First-principles data

Calculations on DyCuS2 (Pnma) with r²SCAN yield a B/G ratio of 2.43, a longitudinal wave speed c_L of 4.58 km s⁻¹, a speed of sound (transverse waves) of 2.36 km s⁻¹, an average speed of sound of 2.64 km s⁻¹, a Debye temperature (Θ_D) of 287 K and a minimum lattice thermal conductivity κ_min of 0.69 W/(m·K).

Calculations on La₃Al₂Ge₂ (Immm) with r²SCAN yield a shortest Al–Ge distance of 2.54 angstrom, a shortest La–Ge distance of 3.21 angstrom and a shortest La–Al distance of 3.27 angstrom.

Calculations on Ba₂Pd₄GaGe₃ (P4̄m2) with r²SCAN yield a 4p-projected electron count per Ga site in the occupied bands of 2.1, a barycentre of the filled part of the Ga 4p band referenced to the Fermi energy of -2.96 eV, a 4s-projected electron count per Ge site in the occupied bands of 1.6, a barycentre of the filled part of the Ge 4s band referenced to the Fermi energy of -8.49 eV, a 4p-projected electron count per Ge site in the occupied bands of 3.0 and a barycentre of the filled part of the Ge 4p band referenced to the Fermi energy of -2.78 eV.

With r²SCAN, we obtain for LaNb₆Sn₆ (Immm) an average Bader charge of La of 1.37 e, an average Bader charge of Nb of 0.47 e and an average Bader charge of Sn of -0.70 e.

With r²SCAN, we obtain for Pd₆Au₂Sb (C2/m) an imaginary part of the interband dielectric function at 0.5 eV of 100, an imaginary part of the interband dielectric function at 0.75 eV of 82, an imaginary part of the interband dielectric function at 1 eV of 53, an imaginary part of the interband dielectric function at 1.25 eV of 38, an imaginary part of the interband dielectric function at 1.5 eV of 29 and an imaginary part of the interband dielectric function at 2 eV of 19.

Calculations on Ag₂BiF₅ (Pnma) with r²SCAN yield an E_form of -1.87 eV/atom.

Calculations on Mg₂Ru₂As (P4/mbm) with r²SCAN yield a 400–700 nm absorption cross section per volume of a sphere in water in the small-particle limit of 16 μm²/μm³ and a 700–1350 nm absorption cross section per volume of a sphere in water in the small-particle limit of 3.4 μm²/μm³.

Calculations on ordered W₀.₂₅Mo₀.₇₅TeS (P6̄m2) with r²SCAN+rVV10 yield a 450 nm reflectance of 42 %, a 550 nm reflectance of 41 %, a 633 nm reflectance of 43 % and a 650 nm reflectance of 44 %.

Calculations on NbPd6Zn (P4/mmm) with r²SCAN yield a lightness (L*) of 84, a CIELAB a* (+ red, − green) of -2, a b* value of 0.00 and a C* (CIELAB color) of 2.

Calculations on Sm₃MgAlS₇ (P6₃) with r²SCAN yield a density of states effective mass for electrons of 3.9 m_0, an effective density of states in the conduction band at 300 K of 2e+20 cm⁻³, an energy separation to the next conduction band of 0.00 eV, a hole effective mass of 1.1 m_0, a m*_DOS,h of 1.6 m_0 and an effective density of states in the valence band at 300 K of 5.1e+19 cm⁻³.

With r²SCAN+U, we obtain for Na₂CePuBr₈ (P2/m) a net magnetic moment μ of 0.00 Bohr magnetons per atom.

With r²SCAN, we obtain for Ca₂Mg₃Pd (R3̄m) a plasma energy of 5.07 eV, an RMS Fermi velocity of 6.50 ×10⁵ m/s, a ρ·λ of 13.9 ×10⁻¹⁶ Ω m², a smallest intraband plasma frequency of 4.99 eV, a largest intraband plasma frequency of 5.12 eV and a best-axis ρλ of 13.5 ×10⁻¹⁶ Ω m².